Simulation summary

SOGGA gives Cs2RbBiF6 (cesium rubidium bismuth fluoride) [Fm-3m, #225] a ΔEf of -2.62 eV per atom.
AM05 predicts that Cd3Mg4MnS4Te4 [Cm, #8] ([010] axis strained by +4.5%, remaining dimensions unchanged) has a total magnetic moment per atom of 0.31 μB/atom.